Calculated properties

## a-In0.6Sn0.4O1.7
r2SCAN with HSE06's shift results
remark: a learned potential made the glass
refractive index at 633 nm: 2.118

## HfGeTeOx glass (Hf:Ge:Te = 90:5:5)
r2SCAN+rVV10 results
remark: a learned potential made the glass
harmonic heat capacity (500 K): 0.329 J/(g K)
harmonic heat capacity (600 K): 0.340 J/(g K)

## a-Y0.39Hf0.31Zr0.3O1.805
r2SCAN+rVV10 results
remark: a learned potential made the glass
Cahill-Pohl minimum thermal conductivity at 300 K: 0.96 W/(m K)
Cahill-Pohl minimum thermal conductivity at high temperature: 1.1 W/(m K)
longitudinal speed of sound: 5.32 km/s
transverse speed of sound: 2.73 km/s

## a-Al0.82Hf0.18O1.59
r2SCAN+rVV10 results
remark: a learned potential made the glass; this method failed its lab check; its conductivities tend to be low
Allen-Feldman thermal conductivity (100 K): 0.438 W/(m K)
Allen-Feldman thermal conductivity (150 K): 0.704 W/(m K)
Allen-Feldman thermal conductivity (200 K): 0.917 W/(m K)
Allen-Feldman thermal conductivity (250 K): 1.08 W/(m K)
Allen-Feldman thermal conductivity (400 K): 1.35 W/(m K)
Allen-Feldman thermal conductivity (500 K): 1.44 W/(m K)

## amorphous Al3O3N, F on N's site
HSE06 hybrid DFT results
remark: this method missed its lab check in oxides; a learned potential made the glass; only 3 of 6 sites gave a value
standard deviation over sites of the vertical level above valence band (charge 0 to +1): 0.73 eV

## a-Ga19Ge49Se32
r2SCAN meta-GGA results
remark: a learned potential made the glass
static dielectric constant: 17.857

## a-Hf0.75Si0.09Zr0.09Ta0.07O2.035
r2SCAN+rVV10 results
remark: a learned potential made the glass
density: 8.461 g/cm³
Young's modulus: 141.112 GPa
mean coordination of the cations: 6.195
mean bond length: 2.075 Å
formation energy: -3.598 eV/atom

## amorphous Sb29Ge18S31Te22
r2SCAN with HSE06's shift results
remark: a learned potential made the glass; this method failed a lab check: Tauc gap, between like materials
theoretical Tauc gap: 0.821 eV